Computed values

Formula	Symmetry	System	Method	Remark	Result
bare hexagonal La2O3(0001)	-	surface O atom (bonded to 3 La, and to Si of the adsorbate; 0.5 Å above the adsorbate-free surface's top heavy atom) beside reacted Si2H6 (split into SiH3 (on O) and SiH3 (on La)), coverage 0.83 per nm²	r²SCAN on r²SCAN+rVV10 geometries	other products may be lower	Bader charge of O (ground state) -1.58 e
GaN	-	P–Fe defect pair (P$_{\mathrm{N}}$–Fe$_{\mathrm{Ga}}$), charge 0, spin 5/2, about C3v symmetry, nucleus: Fe with 3 N at 1.95 Å and 1 P at 2.25 Å, part of the defect and with the most spin	DD-PBE0 on HSE06 geometries	transition-metal guests' couplings missed their lab check; the orbital term is left out, and may be large	isotropic ⁵⁷Fe hyperfine coupling a -12.5 MHz; axial ⁵⁷Fe hyperfine coupling b (A∥ = a + 2b) -0.47 MHz
reaction Rh(acac)(cod)* → Rh(cyclo[CH2CH2CHCHCH2CHCHCH])(acac)* + H* on Rh(211)	-	acac: acetylacetonate, cod: 1,5-cyclooctadiene	harmonic transition-state theory on rev-vdW-DF2	this method missed its lab check on barriers; an adsorbate's ring lies on the surface, and has nearly left its metal	log10 of the backward rate constant in s⁻¹ (300 °C, per site at unit coverages) 2.0
CH$_3$OH(ads) → CH$_3$O(ads) + H(ads) on acetylacetonate-covered Mo(321) (1.8 ligands/nm²)	-	1.67 nm² cell, acac: acetylacetonate	harmonic transition-state theory on optB88-vdW//rev-vdW-DF2	the same calculation in rev-vdW-DF2 missed its lab check on clean surfaces' barriers; the layer has a lower arrangement that the search missed	log10 of the forward rate constant in s⁻¹ (200 °C) 8.9; log10 of the forward rate constant in s⁻¹ (300 °C) 9.6; log10 of the forward rate constant in s⁻¹ (400 °C) 10.1; log10 of the backward rate constant in s⁻¹ (300 °C, per site at unit coverages) -6.2
CHC(CH)N/CoSi$_2$(110) with mixed Co/Si termination	-	-	optB88-vdW//rev-vdW-DF2	the same calculation in rev-vdW-DF2 missed its lab check	formation energy (against CH4(g), NH3(g) and H2(g)) 3.07 eV
non-crystalline In–Ga–Zn oxide with [In]:[Ga]:[Zn] = 4:1:1	-	H on metal at an O vacancy holding one H (charge -1; with two electrons trapped on metals)	HSE06 on r²SCAN geometries	such values missed their lab check, which had only other elements; a learned potential made the glass; most sites may ionize in a larger cell; some sites aren't minima in HSE06; some sites include a lasting rearrangement of the glass; most sites are probably less stable than at charge +1	size of the quadrupole coupling C_Q of ²H (mean over the 4 sites where it's bonded to 3 In) 0.042 MHz; size of the quadrupole coupling C_Q of ²H (mean over the 3 sites where it's bonded to 1 In and 1 Ga) 0.082 MHz; size of the quadrupole coupling C_Q of ²H (mean over the 4 sites where it's bonded to 1 In and 1 Zn) 0.068 MHz
W	Pm$\bar{3}$n	B bound to a monovacancy, minimum-energy V_W site, B neighbors: 8 W	r2SCAN	not checked against measurements	binding energy of interstitial B to the vacancy (positive if they attract, without zero-point energy) 3.17 eV; binding energy of interstitial B to the vacancy (positive if they attract, with zero-point energy) 3.22 eV
a Si vacancy with added 3 H near the interface of Si4O5N2 on Si(001)	-	1.0 Å into the Si from interface 1	HSE06	one site in one model	net spin moment (charge state 0) 1 μB; largest Hirshfeld spin of one atom, on Si (charge state 0) 0.52 μB